First-principles data

[r2SCAN] monoclinic ZrO2 [P21/c], Sc on Zr's site next to Ta on Zr's site: minimum energy found with respect to the nearest pair for charge 0 and defect–defect distance 4.56 Å = 0.10 eV
[r2SCAN] monoclinic HfO2, Ti substitutional on Hf complexed with a C substitutional on O: minimum energy found with respect to the nearest pair for charge -2 and defect–defect distance 4.6 Å = 0.65 eV, minimum energy found with respect to the nearest pair for charge -2 and defect–defect distance 4.92 Å = 0.62 eV
[r2SCAN] 3C-SiC, B substitutional on C complexed with a B substitutional on C: minimum energy found with respect to the nearest pair for charge -2 and defect–defect distance 4.36 Å = -0.17 eV
[r2SCAN] gallium nitride GaN, In substitutional on Ga complexed with a C substitutional on Ga: minimum energy found with respect to the nearest pair for charge +1 and defect–defect distance 4.5 Å = 0.22 eV